DFT (r2SCAN) gives Hf₂CoNi₃Si₄ (Cm, No. 8) an a-axis length of 10.31 angstrom, a unit cell dimension b of 3.711 angstrom, a unit-cell parameter c of 7.424 angstrom, a density of 8.829 g/cm3, an average nearest-neighbor distance of 2.358 angstrom and an interaxial angle β in the conventional cell of 111.2 deg.